Computed values

orthorhombic BAl2P3 [Immm]
functional: GGA-PBEsol
remark: doubtful: it relaxed to a cell whose proportions differ from the given one's by over 8%
atomic volume: 13.7 Å³ per atom

tetragonal AgCuZnGeTe4 [I-4], under biaxial strain of +1.5% in the (001) plane
functional: r²SCAN
atomic volume: 29.2 Å³ per atom